Crystal; Case; Theory; Remark; Base-10 logarithm of the uptake rate on W(110) relative to AlN at 150 °C; Base-10 logarithm of the uptake rate on W(110) relative to AlN at 250 °C; Base-10 logarithm of the uptake rate on W(110) relative to AlN at 350 °C
bare W(110) versus AlN(0001), with NH2 on three in four of the top Al atoms and NH3 on the rest; initial uptake of tetrakis(dimethylamido)hafnium with no inhibitor, precursor at 10 Pa; transition-state theory on optB88-vdW//r2SCAN+rVV10 (no better than guessing on published processes); "r2SCAN+rVV10 missed its lab check on sticking probabilities; first steps on ideal surfaces, not a film's selectivity; this approach missed its lab check on selectivity; uptake on W(110) may be too high"; 7.1; 7.3; 7.4